With PBEsol, we obtain for the MgScZnIn (110) surface (F$\bar{4}$3m) (t$_{film}$ = 12.0 Å) a calculated bandgap energy of 0.0 eV.
Calculations on the neutral point defect Rh$_{\mathrm{Au}}$ (site 2 of 2) in YRhAu$_{2}$ (I$\bar{4}$m2) (32-atom supercell) with PBEsol yield an electronic density of states near the Fermi level (within about 0.4 eV) of 0.590 states/eV per atom.
Calculations on Cd$_{2}$AlGaBi$_{2}$Te$_{2}$ (Pm) with SevenNet-0 (machine-learned potential) yield a mean atomic volume of 35 Å³/atom.
With HSE12s, we obtain for the Cs$_{2}$PtH$_{4}$ (100) surface (P4$_{2}$/mnm) (t$_{film}$ = 9.1 Å) a calculated minimum direct band gap of 3.947 eV.
Calculations on the neutral point defect Pt$_{\mathrm{i}}$ in Sr$_{3}$NiPtO$_{6}$ (R$\bar{3}$c) (44-atom supercell) with PBEsol yield a total spin magnetic moment of the cell of 8 μ_B and a max. atomic spin moment m$_{s}$ of 1.493 μ_B.
Calculations on the ordered Sr$_{0.5}$Ca$_{0.5}$O (110) surface (P4/mmm) (t$_{film}$ = 17.4 Å) with r2SCAN yield a surface energy per unit area of 0.6 J m⁻².
Calculations on the neutral point defect V$_{\mathrm{Hf}}$ (site 2 of 2) in YSc$_{2}$Hf$_{3}$N$_{6}$ (C2/m) (36-atom supercell) with r2SCAN-L yield an electronic density of states near the Fermi level (within about 0.4 eV) of 0.195 states/eV per atom.
Calculations on the neutral point defect V$_{\mathrm{Ga}}$ (site 4 of 4) in Ti$_{3}$Ga$_{5}$ (Pmmm) (32-atom supercell) with HSE06 yield an electronic density of states near the Fermi level (within about 0.4 eV) of 0.396 states/eV per atom.